Compound	Space group	System	Method	Result
tantalum niobium vanadium nitride (Ta3Nb2VN6)	P-6, hexagonal	+0.5% axial strain in the [0001] direction	PET-OMAD-S (machine-learned potential)	strain energy Es 0.433 meV per atom; applied uniaxial stress (σ > 0 for tension) 2.606 GPa
Mg2TiSnO6	R3	-	SevenNet-0 (machine-learned potential)	cell volume per atom 11.1 A^3/atom